First-principles data

Ho1 In1 Ir1 (P-62m, no. 189) / r2SCAN / reflection dip wavelength λ_dip 530 nm / R at the reflectance dip 45 %
Li8Hg2In (R-3m) / r2SCAN / reflection dip wavelength λ_dip 440 nm / R at the reflectance dip 32 %
C1 Pd1 Ru1 Sc2 (P4/mmm, no. 123) / r2SCAN / reflection dip wavelength λ_dip 470 nm / R at the reflectance dip 37 %
USb (Pm-3m) / r2SCAN+rVV10 / reflection dip wavelength λ_dip 460 nm / R at the reflectance dip 42 %
V5Mo7 (C2/m) / r2SCAN / reflection dip wavelength λ_dip 400 nm / R at the reflectance dip 55 %
Cr2 Rh3 (I4/mmm, no. 139) / r2SCAN / reflection dip wavelength λ_dip 460 nm / R at the reflectance dip 61 %
copper magnesium tin selenide (P-42m, no. 111) / r2SCAN / reflection dip wavelength λ_dip 520 nm / R at the reflectance dip 22 %
Ge4 La3 Rh4 (I-43m, no. 217) / r2SCAN / reflection dip wavelength λ_dip 390 nm / R at the reflectance dip 45 %
FeCo3 (Immm) / r2SCAN / reflection dip wavelength λ_dip 620 nm / R at the reflectance dip 50 %
In1 Mg1 Ni1 Pt1 (F-43m, no. 216) / r2SCAN / reflection dip wavelength λ_dip 650 nm / R at the reflectance dip 48 %
Ga1 Mg5 Sn6 (Cmmm, no. 65) / r2SCAN / reflection dip wavelength λ_dip 400 nm / R at the reflectance dip 77 %
Au1 C1 Hf1 Zr1 (R3m, no. 160) / r2SCAN / reflection dip wavelength λ_dip 390 nm / R at the reflectance dip 36 %
RuIBr2 (Amm2) / r2SCAN+rVV10 / reflection dip wavelength λ_dip 520 nm / R at the reflectance dip 27 %
scandium monoxide (Pmmn, no. 59) / r2SCAN / reflection dip wavelength λ_dip 400 nm / R at the reflectance dip 13 %
As2 Ni2 Sr1 (I4/mmm, no. 139) / r2SCAN / reflection dip wavelength λ_dip 400 nm / R at the reflectance dip 27 %
Au5 Si1 Sn1 (P4/mmm, no. 123) / r2SCAN / reflection dip wavelength λ_dip 740 nm / R at the reflectance dip 67 %
ordered LaPt2Sn1.5Ge0.5 (P-4m2, no. 115) / r2SCAN / reflection dip wavelength λ_dip 430 nm / R at the reflectance dip 35 %
Ag4 P10 Sn1 (R3m, no. 160) / r2SCAN / reflection dip wavelength λ_dip 630 nm / R at the reflectance dip 36 %
Ag1 Pd1 Y1 (I4mm, no. 107) / r2SCAN / reflection dip wavelength λ_dip 540 nm / R at the reflectance dip 30 %
Ge3 La2 Zn2 (Cmcm, no. 63) / r2SCAN / reflection dip wavelength λ_dip 490 nm / R at the reflectance dip 50 %
Cl5 K2 Te1 (Cmcm, no. 63) / r2SCAN+rVV10 / reflection dip wavelength λ_dip 420 nm / R at the reflectance dip 9 %
Ca2ZnIn (Fm-3m) / r2SCAN / reflection dip wavelength λ_dip 560 nm / R at the reflectance dip 49 %
Co1 Fe1 Sn1 Zr1 (F-43m, no. 216) / r2SCAN / reflection dip wavelength λ_dip 580 nm / R at the reflectance dip 42 %
titanium ditelluride (P63mc, no. 186) / r2SCAN+rVV10 / reflection dip wavelength λ_dip 630 nm / R at the reflectance dip 30 %